According to r2SCAN meta-GGA, a Ge_Si⁰ center (next to 1 Ge, 2 Si and 1 Sn) in Sn₃Si₈Ge [P31m] (36 atoms per supercell) has an average outward relaxation of the first-neighbor shell around the defect of 0.037 Å and a largest displacement of a host atom of 0.040 Å.